| formula | symmetry | functional | remark | excess enthalpy over a mechanical mixture of I4mm Cs2TlCl5 and I4mm Rb2TlCl5 [meV/atom] |
|---|---|---|---|---|
| orthorhombic Cs3RbTl2Cl10 | No. 25 | GGA-PBEsol | doubtful: the cell and its end members may not have kept one structure | 0.514 |